Calculated properties

Within DFT (PBEsol), the (010) surface of HfTiSi4 (Amm2) (7.2 Å film) is found to have a density of states within about 0.2 eV of the Fermi level of 0.719 states/eV per atom. Within DFT (PBE), Cs₂TlFeF₆ (No. 225) is found to have a net magnetic moment of 0.50 μB/atom. A (110) film of GaSb (about 11 Å thick, with P for the outermost Sb) was studied in DFT (PBE), where its mean distance to the nearest neighbour equals 2.533 Å, its height between the outermost atoms equals 8.511 Å and its distance from a replaced site to the nearest atom of the rest of the film equals 2.384 Å. A (1 1 0) slab of rock-salt NbC (No. 225) (14.3 Å film) was studied in DFT (PBEsol), where its density of states at the Fermi level equals 0.431 states/eV per atom. Pt₃Cu (No. 47) was studied in MACE-MPA-0 (machine-learned potential), where its formation energy equals -0.07 eV/atom. Within DFT (PBEsol), KAuO₂ (No. 14) (remark: doubtful) is found to have a mean electronic relative permittivity of 5.417 and a long-wavelength refractive index (mean over directions) of 2.327. ZrTiO₄ (No. 119) was studied in DFT-LDA, where its volume equals 12.5 Å³/atom. Within DFT-LDA, Ti-site Nb in TiTaRu₂ (No. 123) (1 in 8) is found to have a density of states within about 0.4 eV of the Fermi level of 1.052 states/eV per atom.